First-principles data

With binary-encounter-Bethe (BEB) theory on Hartree-Fock orbitals with an ωB97M-V threshold, we obtain for gaseous WHCl (name: chlorohydridotungsten) (remark: not checked against measurements) a Maxwellian electron-impact ionization rate coefficient at Te = 2 eV of 3.8e-16 m³/s, a Maxwellian electron-impact ionization rate coefficient at Te = 3 eV of 2.8e-15 m³/s and a Maxwellian electron-impact ionization rate coefficient at Te = 5 eV of 1.6e-14 m³/s. Calculations on gaseous Co(CO)2(NO)(NH3) (name: amminedicarbonyl(nitrosyl)cobalt) with binary-encounter-Bethe (BEB) theory on G0W0 levels//ωB97X-D3(BJ) (remark: not checked against measurements; spin-contaminated) yield a Maxwellian electron-impact ionization rate coefficient at Te = 2 eV of 7.4e-16 m³/s, a Maxwellian electron-impact ionization rate coefficient at Te = 3 eV of 4.2e-15 m³/s, a Maxwellian electron-impact ionization rate coefficient at Te = 5 eV of 2.2e-14 m³/s and a Maxwellian electron-impact ionization rate coefficient at Te = 10 eV of 1.1e-13 m³/s. With binary-encounter-Bethe (BEB) theory on G0W0 levels//ωB97X-D3(BJ), we obtain for gaseous ZrH2F2 (name: difluorodihydridozirconium) (remark: not checked against measurements) a Maxwellian electron-impact ionization rate coefficient at Te = 2 eV of 1.2e-16 m³/s, a Maxwellian electron-impact ionization rate coefficient at Te = 3 eV of 1.1e-15 m³/s, a Maxwellian electron-impact ionization rate coefficient at Te = 5 eV of 8.4e-15 m³/s and a Maxwellian electron-impact ionization rate coefficient at Te = 10 eV of 4.7e-14 m³/s. Calculations on gaseous MgCl(OH) (name: chloro(hydroxo)magnesium) with binary-encounter-Bethe (BEB) theory on G0W0 levels//ωB97X-D3(BJ) (remark: not checked against measurements) yield a Maxwellian electron-impact ionization rate coefficient at Te = 2 eV of 1.9e-16 m³/s, a Maxwellian electron-impact ionization rate coefficient at Te = 3 eV of 1.8e-15 m³/s, a Maxwellian electron-impact ionization rate coefficient at Te = 5 eV of 1.2e-14 m³/s and a Maxwellian electron-impact ionization rate coefficient at Te = 10 eV of 6.1e-14 m³/s. With binary-encounter-Bethe (BEB) theory on G0W0 levels//ωB97X-D3(BJ), we obtain for gaseous Al(NMe2) (name: (dimethylamido)aluminium) (remark: not checked against measurements) a Maxwellian electron-impact ionization rate coefficient at Te = 2 eV of 8.3e-16 m³/s, a Maxwellian electron-impact ionization rate coefficient at Te = 3 eV of 4.9e-15 m³/s, a Maxwellian electron-impact ionization rate coefficient at Te = 5 eV of 2.4e-14 m³/s and a Maxwellian electron-impact ionization rate coefficient at Te = 10 eV of 1e-13 m³/s. With binary-encounter-Bethe (BEB) theory on G0W0 levels//ωB97X-D3(BJ), we obtain for gaseous Se(NH2)(OiPr) (name: amido(isopropoxo)selenium) (remark: not checked against measurements) a Maxwellian electron-impact ionization rate coefficient at Te = 2 eV of 5.6e-16 m³/s, a Maxwellian electron-impact ionization rate coefficient at Te = 3 eV of 4.1e-15 m³/s, a Maxwellian electron-impact ionization rate coefficient at Te = 5 eV of 2.5e-14 m³/s and a Maxwellian electron-impact ionization rate coefficient at Te = 10 eV of 1.2e-13 m³/s. Calculations on gaseous CH2ClI (name: chloroiodomethane) with binary-encounter-Bethe (BEB) theory on G0W0 levels//ωB97X-D3(BJ) (remark: not checked against measurements) yield a Maxwellian electron-impact ionization rate coefficient at Te = 2 eV of 4.4e-16 m³/s, a Maxwellian electron-impact ionization rate coefficient at Te = 3 eV of 3.4e-15 m³/s, a Maxwellian electron-impact ionization rate coefficient at Te = 5 eV of 2e-14 m³/s and a Maxwellian electron-impact ionization rate coefficient at Te = 10 eV of 9.4e-14 m³/s. With binary-encounter-Bethe (BEB) theory on G0W0 levels//ωB97X-D3(BJ), we obtain for gaseous MgPhCl (name: chloro(phenyl)magnesium) (remark: not checked against measurements) a Maxwellian electron-impact ionization rate coefficient at Te = 2 eV of 7.7e-16 m³/s, a Maxwellian electron-impact ionization rate coefficient at Te = 3 eV of 5.7e-15 m³/s, a Maxwellian electron-impact ionization rate coefficient at Te = 5 eV of 3.4e-14 m³/s and a Maxwellian electron-impact ionization rate coefficient at Te = 10 eV of 1.6e-13 m³/s. Calculations on gaseous PCl4 (name: phosphorus tetrachloride) with binary-encounter-Bethe (BEB) theory on G0W0 levels//ωB97X-D3(BJ) (remark: not checked against measurements) yield a Maxwellian electron-impact ionization rate coefficient at Te = 2 eV of 3.6e-16 m³/s, a Maxwellian electron-impact ionization rate coefficient at Te = 3 eV of 3.2e-15 m³/s, a Maxwellian electron-impact ionization rate coefficient at Te = 5 eV of 2.2e-14 m³/s and a Maxwellian electron-impact ionization rate coefficient at Te = 10 eV of 1.2e-13 m³/s. With binary-encounter-Bethe (BEB) theory on G0W0 levels//ωB97X-D3(BJ), we obtain for gaseous InHEt2 (name: diethylhydridoindium) (remark: not checked against measurements) a Maxwellian electron-impact ionization rate coefficient at Te = 2 eV of 5.6e-16 m³/s, a Maxwellian electron-impact ionization rate coefficient at Te = 3 eV of 4.1e-15 m³/s, a Maxwellian electron-impact ionization rate coefficient at Te = 5 eV of 2.5e-14 m³/s and a Maxwellian electron-impact ionization rate coefficient at Te = 10 eV of 1.3e-13 m³/s. With binary-encounter-Bethe (BEB) theory on G0W0 levels//ωB97X-D3(BJ), we obtain for gaseous B(OH) (name: hydroxoboron) (remark: not checked against measurements) a Maxwellian electron-impact ionization rate coefficient at Te = 2 eV of 1.4e-16 m³/s, a Maxwellian electron-impact ionization rate coefficient at Te = 3 eV of 9.8e-16 m³/s, a Maxwellian electron-impact ionization rate coefficient at Te = 5 eV of 5.7e-15 m³/s and a Maxwellian electron-impact ionization rate coefficient at Te = 10 eV of 2.8e-14 m³/s. Calculations on gaseous ZnEt(SiMe3) (name: ethyl(trimethylsilyl)zinc) with binary-encounter-Bethe (BEB) theory on G0W0 levels//ωB97X-D3(BJ) (remark: not checked against measurements) yield a Maxwellian electron-impact ionization rate coefficient at Te = 2 eV of 8e-16 m³/s, a Maxwellian electron-impact ionization rate coefficient at Te = 3 eV of 5.7e-15 m³/s, a Maxwellian electron-impact ionization rate coefficient at Te = 5 eV of 3.4e-14 m³/s and a Maxwellian electron-impact ionization rate coefficient at Te = 10 eV of 1.7e-13 m³/s. Calculations on gaseous InH2(SiMe3) (name: dihydrido(trimethylsilyl)indium) with binary-encounter-Bethe (BEB) theory on G0W0 levels//ωB97X-D3(BJ) (remark: not checked against measurements) yield a Maxwellian electron-impact ionization rate coefficient at Te = 2 eV of 6.7e-16 m³/s, a Maxwellian electron-impact ionization rate coefficient at Te = 3 eV of 4.9e-15 m³/s, a Maxwellian electron-impact ionization rate coefficient at Te = 5 eV of 2.9e-14 m³/s and a Maxwellian electron-impact ionization rate coefficient at Te = 10 eV of 1.4e-13 m³/s. Calculations on gaseous OsOF (name: fluorooxoosmium) with binary-encounter-Bethe (BEB) theory on G0W0 levels//ωB97X-D3(BJ) (remark: not checked against measurements) yield a Maxwellian electron-impact ionization rate coefficient at Te = 2 eV of 2.9e-16 m³/s, a Maxwellian electron-impact ionization rate coefficient at Te = 3 eV of 2.1e-15 m³/s, a Maxwellian electron-impact ionization rate coefficient at Te = 5 eV of 1.2e-14 m³/s and a Maxwellian electron-impact ionization rate coefficient at Te = 10 eV of 5.9e-14 m³/s. Calculations on gaseous CCl4 (name: carbon tetrachloride) with binary-encounter-Bethe (BEB) theory on G0W0 levels//ωB97X-D3(BJ) (remark: not checked against measurements) yield a Maxwellian electron-impact ionization rate coefficient at Te = 2 eV of 2.3e-16 m³/s, a Maxwellian electron-impact ionization rate coefficient at Te = 3 eV of 2.4e-15 m³/s, a Maxwellian electron-impact ionization rate coefficient at Te = 5 eV of 1.8e-14 m³/s and a Maxwellian electron-impact ionization rate coefficient at Te = 10 eV of 1e-13 m³/s. Calculations on gaseous Pd(acac)2 (name: bis(acetylacetonato)palladium) with binary-encounter-Bethe (BEB) theory on G0W0 levels//ωB97X-D3(BJ) (remark: not checked against measurements) yield a Maxwellian electron-impact ionization rate coefficient at Te = 2 eV of 1.2e-15 m³/s, a Maxwellian electron-impact ionization rate coefficient at Te = 3 eV of 8.7e-15 m³/s, a Maxwellian electron-impact ionization rate coefficient at Te = 5 eV of 5.2e-14 m³/s and a Maxwellian electron-impact ionization rate coefficient at Te = 10 eV of 2.6e-13 m³/s. Calculations on gaseous Pt(cod) (name: (1,5-cyclooctadiene)platinum) with binary-encounter-Bethe (BEB) theory on G0W0 levels//ωB97X-D3(BJ) (remark: not checked against measurements) yield a Maxwellian electron-impact ionization rate coefficient at Te = 2 eV of 1.9e-15 m³/s, a Maxwellian electron-impact ionization rate coefficient at Te = 3 eV of 1.1e-14 m³/s, a Maxwellian electron-impact ionization rate coefficient at Te = 5 eV of 5.8e-14 m³/s and a Maxwellian electron-impact ionization rate coefficient at Te = 10 eV of 2.5e-13 m³/s. Calculations on gaseous Cr(OH)2 (name: dihydroxochromium) with binary-encounter-Bethe (BEB) theory on G0W0 levels//ωB97X-D3(BJ) (remark: not checked against measurements) yield a Maxwellian electron-impact ionization rate coefficient at Te = 2 eV of 2.4e-16 m³/s, a Maxwellian electron-impact ionization rate coefficient at Te = 3 eV of 1.8e-15 m³/s, a Maxwellian electron-impact ionization rate coefficient at Te = 5 eV of 1.1e-14 m³/s and a Maxwellian electron-impact ionization rate coefficient at Te = 10 eV of 5.6e-14 m³/s. Calculations on gaseous Sc(OH)(OEt)2 (name: diethoxo(hydroxo)scandium) with binary-encounter-Bethe (BEB) theory on G0W0 levels//ωB97X-D3(BJ) (remark: not checked against measurements) yield a Maxwellian electron-impact ionization rate coefficient at Te = 2 eV of 4.7e-16 m³/s, a Maxwellian electron-impact ionization rate coefficient at Te = 3 eV of 4e-15 m³/s, a Maxwellian electron-impact ionization rate coefficient at Te = 5 eV of 2.7e-14 m³/s and a Maxwellian electron-impact ionization rate coefficient at Te = 10 eV of 1.4e-13 m³/s. Calculations on gaseous MoF2Cl3 (name: trichlorodifluoromolybdenum) with binary-encounter-Bethe (BEB) theory on G0W0 levels//ωB97X-D3(BJ) (remark: not checked against measurements) yield a Maxwellian electron-impact ionization rate coefficient at Te = 2 eV of 2.5e-16 m³/s, a Maxwellian electron-impact ionization rate coefficient at Te = 3 eV of 2.5e-15 m³/s, a Maxwellian electron-impact ionization rate coefficient at Te = 5 eV of 1.9e-14 m³/s and a Maxwellian electron-impact ionization rate coefficient at Te = 10 eV of 1.1e-13 m³/s. Calculations on gaseous BH2(CF3) (name: (trifluoromethyl)borane) with binary-encounter-Bethe (BEB) theory on G0W0 levels//ωB97X-D3(BJ) (remark: not checked against measurements) yield a Maxwellian electron-impact ionization rate coefficient at Te = 2 eV of 2.5e-17 m³/s, a Maxwellian electron-impact ionization rate coefficient at Te = 3 eV of 3.9e-16 m³/s, a Maxwellian electron-impact ionization rate coefficient at Te = 5 eV of 4.3e-15 m³/s and a Maxwellian electron-impact ionization rate coefficient at Te = 10 eV of 3.3e-14 m³/s. Calculations on gaseous Rh(EtCp) (name: (ethylcyclopentadienyl)rhodium) with binary-encounter-Bethe (BEB) theory on G0W0 levels//ωB97X-D3(BJ) (remark: not checked against measurements) yield a Maxwellian electron-impact ionization rate coefficient at Te = 2 eV of 2.3e-15 m³/s, a Maxwellian electron-impact ionization rate coefficient at Te = 3 eV of 1.2e-14 m³/s, a Maxwellian electron-impact ionization rate coefficient at Te = 5 eV of 5.4e-14 m³/s and a Maxwellian electron-impact ionization rate coefficient at Te = 10 eV of 2.2e-13 m³/s. Calculations on gaseous GeH2(py) (name: dihydrido(pyridine)germanium) with binary-encounter-Bethe (BEB) theory on G0W0 levels//ωB97X-D3(BJ) (remark: not checked against measurements) yield a Maxwellian electron-impact ionization rate coefficient at Te = 2 eV of 1.3e-15 m³/s, a Maxwellian electron-impact ionization rate coefficient at Te = 3 eV of 7.3e-15 m³/s, a Maxwellian electron-impact ionization rate coefficient at Te = 5 eV of 3.6e-14 m³/s and a Maxwellian electron-impact ionization rate coefficient at Te = 10 eV of 1.5e-13 m³/s. Calculations on gaseous SnI (name: tin monoiodide) with binary-encounter-Bethe (BEB) theory on G0W0 levels//ωB97X-D3(BJ) (remark: not checked against measurements) yield a Maxwellian electron-impact ionization rate coefficient at Te = 2 eV of 1.4e-15 m³/s, a Maxwellian electron-impact ionization rate coefficient at Te = 3 eV of 7.3e-15 m³/s, a Maxwellian electron-impact ionization rate coefficient at Te = 5 eV of 3.2e-14 m³/s and a Maxwellian electron-impact ionization rate coefficient at Te = 10 eV of 1.2e-13 m³/s.